DFT results

Crystal; Case; Theory; Remark; O Bader charge (ground state) [e]; O Bader charge (core-hole state, incl. hole charge) [e]; Gain in QTAIM electron population of the adsorbate due to the core hole (exaggerates the charge transfer)
hydroxylated monoclinic HfO2(-111), with 2.3 terminal OH and 2.3 bridging OH per nm²; "O atom (in C8H18HfO2; bonded to C and Hf) of the adsorbed product of the step O-H* + O-Hf(OtBu)3* → (O)2Hf(OtBu)2* + tBuOH (earlier: Hf(OtBu)4 binds at O-H and loses OtBu as tBuOH), coverage 0.76 per nm²"; r2SCAN on r2SCAN+rVV10 geometries; the product may have lower forms; -1.22; -0.71; 0.23